DFT results

According to HSE06 (relaxed in HSE06), the N_O defect in a-In-Ga-O (In/Ga = 1/5) (remark: a learned potential made the glass; not checked against measurements, and a related check on crystals missed) has a standard deviation over sites of the effective correlation energy U of 0.53 eV.